First-principles data

zinc-blende InP (F-43m), Be on In's site next to Sn on In's site, charge 0, Cs symmetry, local vibrational mode: the 2nd highest of 6 by DFT (r2SCAN) -> share of the mode's kinetic energy (on the defect's Be) 0.82, share of the mode's kinetic energy (on a P 2.28 Å from the defect's Be) 0.07, share of the mode's kinetic energy (on a P 2.26 Å from the defect's Be, the higher in share of 2 such) 0.04, share of the mode's kinetic energy (on a P 2.26 Å from the defect's Be, the lower in share of 2 such) 0.04, angle of the motion from a ⟨100⟩ direction (for the defect's Be) 22 degrees